{"compound": "Li5Nb5Rh5Tl2In3", "space_group": "R3m", "system": "temperature: 300", "method": "self-consistent phonons (a learned potential corrected by r2SCAN+rVV10, on DFT's structure as the potential relaxed it when warm)", "lowest static frequency in the superlattice at 300 K by SCPH in a potential corrected to r2SCAN [cm⁻¹]": 44, "static frequency of the softest mode that doubles the cell at 300 K by SCPH in a potential corrected to r2SCAN [cm⁻¹]": 70, "static frequency of the lowest optical mode at Γ at 300 K by SCPH in a potential corrected to r2SCAN [cm⁻¹]": 44, "static frequency of the lowest optical mode at Γ, if it's polar, at 300 K by SCPH in a potential corrected to r2SCAN [cm⁻¹]": 44, "anharmonicity σ at 300 K by SCPH in a potential corrected to r2SCAN+rVV10": 0.15, "volume at 300 K by SCPH in a potential corrected to r2SCAN [Å³ per atom]": 15.85}